Computed values

Formula  Symmetry  System  Theory  Result
GeS  P21/m, No. 11  -  r²SCAN+rVV10  nearest neighbours (Ge–S) 2.41 Å
Er2SiO4S  Cmce, No. 64  at a temperature of 300 K  DFT (r2SCAN)  cubic forces at classical thermal displacements percent of harmonic 13; four phonon percent of heat carrying phonons scattering 5; tunnelling percent of conductivity 12